First-principles data

The vacancy–H complex (Va_In–H_i) in InGaZnO4 (P2/m) (Ga and Zn ordered in rows, charge -1, spin 1/2, on the In site with 6 O at a mean 2.19 Å, about Cs symmetry, nucleus: In with 6 O at 2.10 to 2.27 Å, 2.23 Å from the atom with the most spin, mean of 2 alike) was studied in PBEsol on HSE06 geometries, where its indium-115 quadrupole coupling constant eQV_zz/h equals 138 MHz and its site spin magnetisation (Voronoi-cell integration) equals -0.004 electrons.

gaseous IrF5⁻ (doublet, anion of: iridium pentafluoride) was studied in B2GP-PLYP-D3(BJ)//ωB97X-D3(BJ), where its ΔE_el(doublet → quartet) equals 0.30 eV.

Within r2SCAN molecular dynamics, a recoiling Si atom in SiC (P6_3mc) (4H polytype, on one of the polytype's inequivalent sites, bonded to 4 C, 192-atom cell at 0 K, kicked about 3° off the line of one of its bonds, towards that neighbour, 3° from pointing at a bonded neighbour, 109° from the c axis, on a line that passes 0.1 Å from the C atom 1.9 Å ahead) (remark: not checked against measurements) is found to have a TDE for any surviving defect of 21.6 eV and a displacement threshold energy E_d for creating a Frenkel pair of any atom of 23.7 eV.

Within r2SCAN with HSE06 band edges + a polaron self-interaction correction, interstitial K in HfO2 (Pca21) (remark: the carriers may be the host's own; a lower state may be missing; such peaks were too low in GaN) is found to have an E_em (radiative h⁺ capture, initial charge 0) of 3.44 eV.

the 8-formula-unit perovskite BaTiO3 cell containing 1 Ga and 1 Nb in place of Ti atoms (lowest arrangement found, stress-free, space group Cm, pseudocubic axes a ≤ b ≤ c, single domain at 0 K and fixed strain) was studied in LDA (remark: the same calculation in r2SCAN+rVV10 missed its lab check; the cell is polar, so this may be a frozen ferroelectric's response), where its mean zero-frequency dielectric permittivity ε(0) equals 88.5, its ε_s along a equals 101, its static dielectric constant along b equals 101 and its zero-frequency relative permittivity for E ∥ c equals 62.5.

the aqueous oxidation of the Si-Si bond of SiH(OSiH3)2-SiH3 (a cluster model of silicon's native oxide) by HO2⁻ (3 further explicit waters, etchant at 1 mol/L, multistep oxidation) was studied in ωB97M-V/SMD//B3LYP-D4 (remark: this method missed its lab check; the change with temperature is unreliable), where its effective activation Gibbs energy at 80 °C (maximum rise above the lowest preceding minimum, reactants included) equals 37.8 kJ/mol and its lg(k/s⁻¹) per bond from Eyring theory at 80 °C and c(etchant) = 1 mol/L equals 7.3.

A C atom (bonded to 2 C and O, and to Ni of the surface) of intact adsorbed acetylacetone (enol) on bare NiSi(010), in the setting Pnma, whose b is the shortest axis (coverage 0.89 per nm²) was studied in PBEsol ΔSCF on r2SCAN+rVV10 geometries (remark: its lab check passed, but had no case like this; the thin slab distorts; the surface is metastable, as it has a lower form), where its C 1s binding energy (referenced to the Fermi level, calibrated to one measured line) equals 286.28 eV.

The reaction [C2F3O2]* + MoO2Cl2 → Cl* + [C2F3O2]MoO2Cl at a full inhibitor layer of CF3COOH (bound by CF3COOH + OH* → C2O2F3* + H2O; 3.4 per nm²), less one molecule per cell, on amorphous SiO2 with 4.1 OH/nm² (1.45 nm² cell) was studied in HSE06-D3(BJ)//r2SCAN+rVV10 (remark: not checked against measurements; one patch of a glass that a learned potential made; the slab has a lower form), where its reaction energy from the separated reactants to the adsorbed products equals 0.06 eV and its E(separated products) − E(separated reactants) equals 0.43 eV.